DFT results

CeIr3B2 in P6/mmm / DFT (PBEsol) / formation energy per atom -0.7 eV per atom
ordered ZnSn0.5Ge0.5O3 in R3, No. 146 / AM05 / formation energy per atom -1.5 eV per atom
Hf4ZnSn in C2/m, No. 12, +3% (001) biaxial strain / DFT (PBEsol) / mean density of states in a window of roughly ±0.2 eV centred on EF 0.457 states/eV per atom / strain energy 18.68 meV/atom / mean biaxial stress (tension positive) 5.083 GPa
ordered Cd0.5Hg0.5Se0.5Te0.5 in P3m1, No. 156, -2% (0001) biaxial strain / TPSS / atomic volume 33 A^3/atom
Hg3Zn3SSe5 in P3m1 / Stillinger-Weber (force field) (remark: without LO-TO splitting) / top zone-centre optical mode 417 cm^-1
La2ScAlO6 in C2/m, No. 12 / DFT (PBEsol) / me* 0.89 m_0
NbMoS2Se2 in P-6m2, +3% biaxial strain in the (0001) plane, other dimensions held / rev-vdW-DF2 / mean density of states in a window of roughly ±0.2 eV centred on EF 0.537 states/eV per atom / strain energy 22.91 meV/atom / mean biaxial stress (tension positive) 6.027 GPa
fluorite-type PtAl2 in Fm-3m / TPSS / mean density of states in a window of roughly ±0.2 eV centred on EF 0.390 states/eV per atom / Fermi velocity averaged over the Fermi surface 10.03 10⁵ m/s